DFT results

gas-phase dissociation IrMeCl2 → IrCl2 + CH3; B2GP-PLYP-D3(BJ)//ωB97X-D3(BJ) (remark: not checked against measurements); bond dissociation energy at 0 K 2.38 eV
reaction GaCl(OH2)(g) → Ga(OH2)(g) + Cl(g); ωB97M-V//ωB97X-D3(BJ) (remark: not checked against measurements); bond dissociation energy at 0 K 4.87 eV